{"formula": "Ag₅In", "sg": "P4/mmm", "xc": "HSE06", "computed band gap [eV]": 0.00}